* Ag2S3(0 1 0) [Fdd2]: r2SCAN+rVV10 VBM depth below vacuum 5.29 eV
* CoNi2(0 1 0) [Cmcm]: DFT (r2SCAN) surface formation energy 2.34 J/m2